RPA@r²SCAN run on montroydite (mercury oxide) in Pnma, No. 62 (remark: doubtful: it includes the strain energy of another functional's geometry) finished: formation energy = -0.40 eV/atom [measured: formation enthalpy -90.7 kJ/mol (298.15 K, red form)]
r2SCAN run on Ni3AuZn in C2/c, No. 15 finished: mean distance from the Ni site to its 12 nearest neighbours = 2.589 Å